crystal, symmetry, case, theory, remark, result
CoSi, R-3m, -, WC, -, magnetic moment 0.25 μB per atom
FeCoPt, No. 187, "(112̄0)-oriented surface, 10.2 Å film", SevenNet-l3i5 (machine-learned potential), -, surface formation energy 2.48 J/m2
ZrRuIrAl, No. 216, "neutral Zr vacancy, 32-atom cell", r²SCAN, -, average nearest-neighbor outward relaxation at the defect site -0.059 Å; max. displacement of host atoms 0.098 Å
BaSn₂F₅I, No. 51, "neutral I vacancy, 36-atom cell, from the pure elements", AM05, doubtful: it includes the strain energy of another functional's geometry, energy of formation 3.15 eV
CaCoPdGe₂, No. 119, "(1 0 0)-oriented surface, 4.1 Å film", HSE06, -, calculated E_gap 0.00 eV
NiLi6, C2/m, -, PBEsol+DMFT, -, largest screened d-shell local moment in the paramagnetic phase 0.078 μB; largest instantaneous d-shell magnetic moment 0.871 μB; quasiparticle mass enhancement factor m*/mb 1.135
LaRhSi, No. 198, -, LDA, -, "near-Fermi-level density of states (DOS, window half-width ≈ 0.4 eV) 0.477 states/eV per atom"
WAl₅, No. 182, "Hf dopant on a W site, 1 in 6", AM05, doubtful: it includes the strain energy of another functional's geometry, substitutional energy 0.01 eV
Mo₂Ru₃Co₃, No. 187, "Mn dopant on a Mo site (site 2 of 2), 1 in 6", PET-OMat-S (machine-learned potential), -, substitutional energy 0.48 eV
SrAg3Ga2, P6/mmm, "Sn substituting for Ga, 1 in 12", HSE06, -, "near-Fermi-level density of states (DOS, window half-width ≈ 0.4 eV) 0.390 states/eV per atom"
LaPd, No. 62, "Zr dopant on a La site, 6.25% Zr", TM, -, "near-Fermi-level density of states (DOS, window half-width ≈ 0.4 eV) 0.775 states/eV per atom"
nickel(II) aluminate, No. 141, "Ta dopant on an Al site, 1 in 8", PBEsol, -, "near-Fermi-level density of states (DOS, window half-width ≈ 0.4 eV) 0.393 states/eV per atom; spin polarization near the Fermi level -99.57 %; net spin magnetization integrated over the cell 6 μB; maximum spin magnetic moment on a single atom 1.385 μB"
CsSnSb, No. 156, "Se dopant on a Sb site, 1 in 9", r²SCAN, doubtful, net spin magnetization integrated over the cell 0.489 μB; maximum spin magnetic moment on a single atom 0.035 μB
caesium lead triiodide, No. 63, "(1 0 0)-oriented surface, 9.4 Å film", HSE06, -, average nearest-neighbor distance 3.214 Å; film thickness measured between the outermost atomic centers 7.683 Å; shortest nearest-neighbor distance 2.978 Å
ordered BeS₀.₅Se₀.₅, No. 115, "As dopant on a S site, 1 in 16", r2SCAN+D4, -, net spin magnetization integrated over the cell 1 μB; maximum spin magnetic moment on a single atom 0.269 μB
YNb2B6, -, "(10-10) film, about 14 Å thick ({11-20} on the underlying hexagonal axes), with Cr for the outermost Nb", PBEsol, -, "near-Fermi-level density of states (DOS, window half-width ≈ 0.2 eV) 0.372 states/eV per atom; spin polarization near the Fermi level -6.86 %; maximum spin magnetic moment on a single atom 1.571 μB"